Computed values

Formula	Space group	Theory	Compression modulus [GPa]	experimental value
TiHoNaO4	P-421m	r²SCAN	119	-
Ca2NaN	P63/mmc	r²SCAN	25	-
AuSr2NaO4	P4/mmm	r²SCAN	94	-
Na2ZnBr4	Pmn21	r2SCAN+rVV10	15	-
Na2Sr2Ti4VSi2O20P	C2	r²SCAN	106	-
ZrO2	Pnma	r2SCAN+rVV10	173	bulk modulus = 316 GPa (OII)